Formula & Symmetry & Case & Method & Remark & Result \\
\hline
VCr3 & #63 & - & GGA-PBEsol & - & N(E) within ~0.2 eV of E_F 0.547 states/eV per atom; modulus of rigidity (Hill average) 109.8 GPa; polycrystalline Young's modulus (Hill) 289.0 GPa; ν_H 0.316; longitudinal wave velocity of the polycrystalline aggregate 7.392 km s⁻¹; polycrystalline transverse sound velocity 3.837 km s⁻¹ \\
InGa4N2As3 & #160 & (11-20)-oriented surface, film thickness 7.4 Å & r²SCAN & - & electron affinity (EA) 3.84 eV \\
K2I3Br & C2/m & - & HSE06 & - & calculated bandgap energy 2.77 eV \\
1T-titanium diselenide & #164 & Te-on-Ti substitution (Te_Ti), 1 of 9 replaced & r²SCAN & doubtful: it includes the strain energy of another functional's geometry & substitution energy 4.32 eV \\
Au6AgSn8 & R-3 & (0001) surface, 12.5 Å film & HISS & - & electron work function 4.29 eV \\
Ca2CdAsBi & #36 & (100)-oriented surface, film thickness 6.7 Å & HSE06 & - & electron affinity (EA) 3.69 eV \\
Sc2ZrZn & P4/mmm & neutral Zr-on-Zn antisite, 32-atom cell, from the pure elements & r²SCAN+SOC & doubtful: it includes the strain energy of another functional's geometry & energy of formation 2.45 eV \\
Sr3PtSn3 & #2 & Ca-on-Sr substitution (Ca_Sr) (15-fold site), 1 of 12 replaced & rev-vdW-DF2 & - & substitution energy 0.04 eV \\